Simulation summary

HSE06 on r²SCAN+rVV10 geometries gives RP-structured Ca4Zr3O10 (no external stress) (remark: not checked against measurements; the Ruddlesden-Popper cell can't hold tilts that may lower it) an energy relative to 3 perovskite CaZrO3 + 1 rock-salt CaO of 222.1 meV per formula unit.